When La on Ca's site in Ca2ZnO3 in Cmc21 is calculated with HSE06, the transition level above valence band (+1/0) is 4.00 eV and the transition level below conduction band (+1/0) is 0.07 eV.
When the H interstitial in AgTaS₃ (silver tantalum sulfide) in Cmcm is calculated with HSE06, the transition level above valence band (+1/0) is 0.36 eV and the transition level below conduction band (+1/0) is 0.03 eV.
When the complex formed by a Mg atom occupying a Zr lattice site and a Sc atom occupying a Zr lattice site in monoclinic ZrO₂ is calculated with r²SCAN (remark: the host may rearrange around Mg_Zr–Sc_Zr(0)), the transition level above valence band (0/-1) is 0.56 eV.
We ran r2SCAN with HSE06 band edges on Li on Mg's site in Na6MgS4 in P63mc and found that its transition level above valence band (0/-1) is 1.23 eV and its transition level below conduction band (0/-1) is 2.33 eV.
When an In vacancy defect in InSiTe in R3̄m is calculated with HSE06, the transition level above valence band (0/-1) is 0.12 eV and the transition level below conduction band (0/-1) is 0.78 eV.
We ran HSE06 on Sn on Hf's site next to a vacancy of Hf in monoclinic HfO2 in P21/c (remark: the host may rearrange around Sn_Hf–v_Hf(0); the host may rearrange around Sn_Hf–v_Hf(-1); Sn_Hf–v_Hf can rearrange into a lower defect) and found that its transition level above valence band (0/-1) is 1.14 eV and its transition level below conduction band (0/-1) is 4.54 eV.
When a N atom occupying an O lattice site in inverse spinel MgGa₂O₄ in Imma (site 8i at 0.24 0.25 0.0) is calculated with HSE06, the transition level above valence band (+1/0) is 1.19 eV, the transition level below conduction band (+1/0) is 3.36 eV, the transition level above valence band (0/-1) is 2.41 eV and the transition level below conduction band (0/-1) is 2.14 eV.
We ran HSE06 on a Co atom occupying an Y lattice site in BaYAgTe₃ (barium yttrium silver telluride) in Cmcm and found that its transition level above valence band (-1/-2) is 1.23 eV and its transition level below conduction band (-1/-2) is 0.13 eV.
When S vacancy in YGaS3 in Ama2 (site 4b at 0.25 0.07 0.71) is calculated with HSE06, the transition level above valence band (+2/0) is 1.89 eV, the transition level below conduction band (+2/0) is 0.96 eV, the transition level above valence band (0/-1) is 2.34 eV, the transition level below conduction band (0/-1) is 0.51 eV, the transition level above valence band (-1/-2) is 2.40 eV and the transition level below conduction band (-1/-2) is 0.44 eV.
We ran r2SCAN with HSE06 band edges on V on Hf's site in Ca2Hf7O16 in R-3 (site 3a at 0 0 0) (remark: further charges may be stable) and found that its transition level above valence band (-2/-3) is 5.37 eV and its transition level below conduction band (-2/-3) is 0.60 eV.
We ran r2SCAN with HSE06 band edges on a Ba atom occupying a Rb lattice site in Rb₂WO₄ (rubidium tungsten oxide) in C2/m (site 4i at 0.01 0 0.24) (remark: further charges may be stable) and found that its transition level above valence band (+1/0) is 4.46 eV and its transition level below conduction band (+1/0) is 1.71 eV.
When Sn on Sb's site in TmPtSb in F-43m is calculated with r2SCAN with HSE06 band edges (remark: Its formation energy is below zero at every Fermi level, so either the crystal takes up this defect in bulk, or a competing phase that would limit it isn't listed; 4f levels left out), the transition level above valence band (0/-1) is 0.01 eV and the transition level below conduction band (0/-1) is 0.60 eV.
We ran DD-RSH-CAM on a Nb atom occupying a W lattice site in Sr₃WO₆ (strontium tungsten oxide) in R3̄ (site 3b at 0 0 0.5) (remark: further charges may be stable) and found that its transition level above valence band (+1/-1) is 2.33 eV and its transition level below conduction band (+1/-1) is 4.03 eV.
We ran HSE06 on a Mg atom occupying a Sc lattice site in Y₂ScN₃ (yttrium scandium nitride) in P3̄m1 and found that its transition level above valence band (0/-1) is 0.00 eV and its transition level below conduction band (0/-1) is 0.99 eV.
We ran HSE06 on an O self-interstitial in Ba₂ZnO₃ (barium zinc oxide) in C2/c (remark: further charges may be stable) and found that its transition level above valence band (0/-2) is 2.22 eV and its transition level below conduction band (0/-2) is 2.19 eV.
When Ti on Nb's site in Mg3Nb2O8 in Cmce is calculated with HSE06, the transition level above valence band (0/-1) is 1.33 eV and the transition level below conduction band (0/-1) is 4.78 eV.
We ran DD-RSH-CAM on an O vacancy defect in HfAs₈O₁₈ in C2/c (site 8f at 0.05 0.46 0.15) (remark: From another starting structure this defect rearranged the whole cell, so a lower form exists, its energies are upper limits, and its levels may be wrong) and found that its transition level above valence band (+2/0) is 2.34 eV and its transition level below conduction band (+2/0) is 4.48 eV.
When a C atom occupying an O lattice site in RbSmO₂ (rubidium samarium oxide) in R3̄m is calculated with r2SCAN with HSE06 band edges (remark: further charges may be stable; 4f levels left out), the transition level above valence band (+4/0) is 2.29 eV, the transition level below conduction band (+4/0) is 2.64 eV, the transition level above valence band (0/-1) is 3.31 eV, the transition level below conduction band (0/-1) is 1.61 eV, the transition level above valence band (-1/-2) is 3.96 eV and the transition level below conduction band (-1/-2) is 0.97 eV.
We ran HSE06 on an As self-interstitial in SbAsSe₃ in Pnma and found that its transition level above valence band (+3/+1) is 0.80 eV and its transition level below conduction band (+3/+1) is 0.13 eV.
When a N vacancy defect in La₃ONS₂ in C2/m is calculated with DD-RSH-CAM (remark: further charges may be stable), the transition level above valence band (+3/+2) is 1.65 eV, the transition level below conduction band (+3/+2) is 1.77 eV, the transition level above valence band (+2/+1) is 2.62 eV and the transition level below conduction band (+2/+1) is 0.80 eV.
We ran r2SCAN with HSE06 band edges on O vacancy in LaSbO4 in P21/c (site 4e at 0.09 0.12 0.33) (remark: further charges may be stable) and found that its transition level above valence band (+2/0) is 2.43 eV and its transition level below conduction band (+2/0) is 2.53 eV.
We ran r2SCAN+rVV10 with HSE06 band edges on F on Te's site in MgCdTe2 in Pmc21 (site 2a at 0 0.16 0.63) and found that its transition level above valence band (+1/-1) is 1.54 eV and its transition level below conduction band (+1/-1) is 0.87 eV.
We ran DD-RSH-CAM on the H interstitial in Li₄GeO₄ in Cmcm and found that its transition level above valence band (+1/-1) is 6.36 eV and its transition level below conduction band (+1/-1) is 2.30 eV.
When an Al-on-N antisite in ScAl₇N₈ (scandium aluminum nitride) in Cm (site 4b at 0.03 0.26 0.18) is calculated with HSE06 (remark: further charges may be stable), the transition level above valence band (0/-1) is 5.18 eV and the transition level below conduction band (0/-1) is 0.20 eV.